Computed values

RbLiP2O6 (space group Fdd2); HSE; computed band gap: 7.19 eV
Ca₄BiAsBr₂ (space group P2/m); HSE; computed band gap: 1.27 eV
Mg₃Mn₃O₄(BO₃)₂ (space group P1); HSE; computed band gap: 2.04 eV
KNaPb₂F₆ (space group P2₁/c); HSE; computed band gap: 4.95 eV
TaVCSe₂ (space group P3m1); HSE; computed band gap: 0.00 eV
Tl4V2O7 (space group P-3m1); GW (G0W0 from r²SCAN); computed band gap: 4.07 eV
C₁₃H₂₁NO₃ (space group P2₁); HSE; computed band gap: 4.84 eV
Ba₂ErPuO₆ (space group C2/m); HSE (remark: 4f levels left out); computed band gap: 3.13 eV
CsRbV₂Cl₈ (space group R3̄); HSE; computed band gap: 3.59 eV
Sc₂HfNbO (space group P4/mmm); r²SCAN; computed band gap: 0.00 eV
PrCrB₄ (space group Pbam); r²SCAN (remark: 4f levels left out); computed band gap: 0.00 eV
RaSrTe₂ (space group R3̄m); HSE; computed band gap: 2.43 eV